Simulation summary

compound  system  theory  remark  E$_{TS}$ relative to the separated reactants [eV]  energy barrier with respect to the adsorbed state [eV]
amorphous SiO2 with 4.1 OH per nm²  reaction [C4H9O3P]H* + Hf(MeCp)2Me(OMe) → [C4H9O3P]Hf(MeCp)2(OMe)* + CH4 (Hf(MeCp)2Me(OMe) = methoxo(methyl)bis(methylcyclopentadienyl)hafnium) at a full inhibitor layer of butylphosphonic acid (bound by BuPO3H2 + OH* → PC4H10O3* + H2O; 3.4 per nm²), less one molecule per cell,, 1.45 nm² cell  ωB97M-V//r2SCAN+rVV10  not checked against measurements; from a constrained structure, not a true saddle; one patch of a glass that a learned potential made; the slab has a lower form; the true top may be higher  -0.48  0.52
amorphous Si$_3$N$_4$, surface groups: 4.3 NH$_2$/nm² + 4.3 NH/nm²  reaction [C5H7O2]* + Mo(MeCp)(CO)2(NO) → [C5H7O2]Mo(MeCp)(CO)(NO)* + CO (Mo(MeCp)(CO)2(NO) = dicarbonyl(methylcyclopentadienyl)(nitrosyl)molybdenum) at a full inhibitor layer of acetylacetone (enol) (bound by Hacac + NH2* → C5H7O2* + NH3; 3.4 per nm²), lateral cell area: 1.16 nm²  HSE06-D3(BJ)//r2SCAN+rVV10  not checked against measurements; from a constrained structure, not a true saddle; its edge-sharing tetrahedra may be unusually reactive; one patch of a glass that a learned potential made; the slab has a lower form  1.17  1.81